With r2SCAN+rVV10, we obtain for SiO₂(001) [I4̄2d] covered by fluorite-type PtIn₂(110) a shortest distance across of 2.16 Å.